Calculated properties

* tetragonal Ta₁₀Co₁₀AlGe₉(100) surface in P-4, No. 81, no spin: r2SCAN meta-GGA surface energy σ 2.81 J m⁻²
* tetragonal In₂TeSe₂(110) surface in I4₁md, No. 109: r2SCAN+rVV10 surface energy σ 0.51 J m⁻²
* hexagonal ThAu₂Sn(10-10) surface in P6₃/mmc, No. 194: r2SCAN meta-GGA surface energy σ 1.10 J m⁻²
* V2W in Fd-3m, (111) surface: r2SCAN meta-GGA surface energy σ 3.48 J m⁻²
* tetragonal NiPt₄S₅(105) surface in P4₂/mmc, No. 131, no spin: r2SCAN meta-GGA surface energy σ 0.86 J m⁻²
* orthorhombic CsAgCdTeSe(010) surface in Pnma, No. 62: r2SCAN+rVV10 surface energy σ 0.40 J m⁻²
* LaBiS in P4/nmm, (110) surface: r2SCAN meta-GGA surface energy σ 0.52 J m⁻²
* rhombohedral K₂BaMo₂O₈(11-20) surface in R3m, No. 160: r2SCAN+rVV10 surface energy σ 0.53 J m⁻²
* orthorhombic ordered ReSe₀.₅S₁.₅(211) surface in Imm2, No. 44: r2SCAN+rVV10 (remark: may be polar) surface energy σ 1.20 J m⁻²
* monoclinic Nb₂V₂C₃(201) surface in C2/m, No. 12: r2SCAN meta-GGA surface energy σ 2.31 J m⁻²
* cubic Ta₄Co₄AlGe₃(221) surface in P-43m, No. 215, no spin: r2SCAN meta-GGA surface energy σ 2.57 J m⁻²
* cubic CoGaGe(331) surface in F-43m, No. 216, no spin: r2SCAN meta-GGA surface energy σ 1.32 J m⁻²
* triclinic CaCd₃Ti₂Sn₂O₁₂(100) surface in P1, No. 1: r2SCAN meta-GGA surface energy σ 1.24 J m⁻²
* trigonal KPrSnSe₃(01-11) surface in P3m1, No. 156: r2SCAN+rVV10 surface energy σ 0.49 J m⁻²
* orthorhombic Hf₂O(101) surface in Pnnm, No. 58: r2SCAN meta-GGA surface energy σ 2.04 J m⁻²
* cubic Cs₂Si₂Te₂S₃(111) surface in P2₁3, No. 198: r2SCAN+rVV10 surface energy σ 0.17 J m⁻²
* rhombohedral TlGe₂PTe₄(11-20) surface in R3m, No. 160: r2SCAN meta-GGA surface energy σ 0.27 J m⁻²
* monoclinic Ca₇(CN₂)₃F₈(11-1) surface in C2/m, No. 12: r2SCAN meta-GGA surface energy σ 0.63 J m⁻²
* LiThSb2 in Pbcm, (130) surface: r2SCAN+rVV10 surface energy σ 0.95 J m⁻²
* cubic VRu₃C(100) surface in Pm-3m, No. 221: r2SCAN meta-GGA surface energy σ 1.80 J m⁻²
* orthorhombic LaNiC₂(111) surface in Amm2, No. 38, no spin: r2SCAN meta-GGA surface energy σ 1.16 J m⁻²
* trigonal HfZrO(11-21) surface in P31m, No. 157: r2SCAN meta-GGA surface energy σ 1.77 J m⁻²
* cubic Ra₂Pb(211) surface in Fm-3m, No. 225: r2SCAN meta-GGA (remark: perhaps lowered by a distortion) surface energy σ 0.45 J m⁻²
* Cs2Te2S in P21, (110) surface: r2SCAN+rVV10 surface energy σ 0.27 J m⁻²
* 211 MAX phase V₂AlC(10-10) surface: r2SCAN meta-GGA surface energy σ 2.31 J m⁻²
* tetragonal AgHgCdInS₄(102) surface in I-4, No. 82: r2SCAN+rVV10 surface energy σ 0.53 J m⁻²
* triclinic Sb₃AsO₆(010) surface in P-1, No. 2: r2SCAN+rVV10 surface energy σ 0.16 J m⁻²
* double perovskite Ca₃WO₆(111) surface: r2SCAN meta-GGA surface energy σ 1.20 J m⁻²
* orthorhombic KHg₂AlTe₄(101) surface in I222, No. 23: r2SCAN meta-GGA surface energy σ 0.15 J m⁻²
* orthorhombic TbRe₄Ge₂(010) surface in Cmmm, No. 65: r2SCAN meta-GGA surface energy σ 1.36 J m⁻²
* rhombohedral ScV₂MoC₃H(01-15) surface in R3m, No. 160: r2SCAN meta-GGA surface energy σ 1.82 J m⁻²
* orthorhombic ordered In₀.₅Al₀.₅N(010) surface in Pna2₁, No. 33: r2SCAN+rVV10 surface energy σ 2.16 J m⁻²